Calculated properties

HSE06 ΔSCF on r²SCAN+rVV10 geometries run on SiO2 (amorphous, dried, strained and exposed Si, free OH: 1.4/nm²), C atom (in C5H7O2; bonded to O and 2 C; one of 2 alike) of reacted acetylacetone (enol) (split into C5H7O2 (on Si) and H (on O)), surface coverage 0.69 nm⁻² (remark: its lab check passed, but had no case like this; one small patch, and a learned potential made the glass; the surface is metastable, as it has a lower form; other products may be lower; less sure, as electrons probably drifted into a level that the hole pulls down) finished: C 1s BE (vs. E_vac of the adsorbate-free surface, one-point calibration to experiment) = 293.89 eV